Computed values

compound; space group; system; theory; result
Mg4Si3GeN8; P1; +2.4% uniaxial strain along [010]; PET-OMAD-S+D3(BJ) (machine-learned potential); "E_strain 4.195 meV atom⁻¹; uniaxial stress (tension positive) 5.293 GPa"
CaZn2SSe2; I-4m2, #119; -; r2SCAN meta-GGA; E_form -1.19 eV per atom
Au3AgZn4; R-3m, #166; -; r2SCAN meta-GGA; lowest Γ-point phonon frequency excluding acoustic modes (imaginary reported as negative) 38.93 cm⁻¹
La2Ir2Ni; C2/m, #12; -; PBEsol+DMFT; "largest screened d-shell local moment in the paramagnetic phase 0.105 Bohr magnetons; largest equal-time local magnetic moment of any d shell 1.046 Bohr magnetons; quasiparticle mass enhancement 1.190"
Ba2LaTaO6; R-3; -; r²SCAN+D3(BJ)-ATM; computed Eg^dir 4.313 eV
Mg4IrCu; I422, #97; at 5 GPa; r²SCAN+SOC; atomic volume 16.9 Å3/atom
MgHgZn2Te4; P3m1, #156; -3% biaxial strain in the (0001) plane, other dimensions held; PBE0; lowest Γ-point phonon frequency excluding acoustic modes (imaginary reported as negative) 23.59 cm⁻¹
AsP; P-3m1, #164; at 2 GPa; r²SCAN+D4; atomic volume 21.0 Å3/atom